Computed values

When AsPSe3 [R3] is calculated with r²SCAN, the enthalpy of formation is -0.02 eV per atom. When monoclinic SnAs$_{2}$S [Pm] is calculated with r2SCAN+rVV10, the enthalpy of formation is -0.21 eV per atom. We ran r²SCAN on ScCuGe [P63mc] and found that its enthalpy of formation is -0.71 eV per atom. We ran r2SCAN+rVV10 on rhombohedral Ba$_{2}$BiTaO$_{6}$ and found that its enthalpy of formation is -2.84 eV per atom.